First-principles data

B3PW91 gives a neutral H-site vacancy (V_H) (site 3 of 4) in AgCN4H4 (P-1) (supercell of 40 atoms) a calculated widest gap in the density of states around EF of 3.186 eV, a calculated HOMO-LUMO gap of 3.186 eV and a total spin magnetic moment of the cell of 1 μ_B. GGA-PBEsol gives GaAl5As6 (P2) (remark: doubtful: it relaxed to a cell whose proportions differ from the given one's by over 8%) a calculated widest gap in the density of states around EF of 1.342 eV and a calculated HOMO-LUMO gap of 1.342 eV.